First-principles data

Pb2SSe (P4/mmm), (110) surface, 9.0 Å film; WC; CBM depth below vacuum 3.76 eV
Hf3S4Se2 (C2/m), isolated sheet, 1-layer; PBE+D3(BJ); CBM depth below vacuum 5.06 eV
MgLiP (P-62m), (10-10) surface, 17.0 Å film; LAK; CBM depth below vacuum 3.03 eV
(101) ordered Mg2Si0.5Ge0.5 surface (P4/mmm), 7.2 Å thick layer; DFT-PBE; CBM depth below vacuum 2.79 eV
(11-20) Si2CGe surface (R3m), 3.4 Å thick layer; DFT (LDA); CBM depth below vacuum 4.35 eV
hexagonal Na3Sb (P63/mmc), (0001) surface, 4.8 Å film; DFT-r2SCAN; CBM depth below vacuum 1.81 eV; vs experimental value: Na3Sb (P63/mmc): electron affinity = 2.1 eV
Hf3ZrSeS7, isolated sheet; DFT-r2SCAN; CBM depth below vacuum 5.09 eV
LiBeAs (P4/nmm), (100) surface, 7.5 Å film; DFT-HSE06; CBM depth below vacuum 2.52 eV